DFT results

At the BEEF-vdW level, BaSI (C2/m) shows a calculated bandgap of 1.6 eV.